optB88-vdW//rev-vdW-DF2 gives the reaction SiH2Cl2* → SiH2Cl* + Cl* on Si-terminated MnP-type RhSi(011) (axes b < a < c) precovered with 8.8 Cl per nm² (slab cell with a surface area of 1.58 nm²) (remark: the same calculation in rev-vdW-DF2 missed its lab check on clean surfaces' barriers) an activation energy from the adsorbed reactant of 1.80 eV and an apparent activation barrier, referenced to the gas-phase reactant of 1.36 eV.